Calculated properties

DFT-PBEsol run on AgO in P42/mmc, -0.75% biaxial strain in the (001) plane finished: lowest ω_opt(Γ) (< 0 if imaginary) = 117.2 cm^-1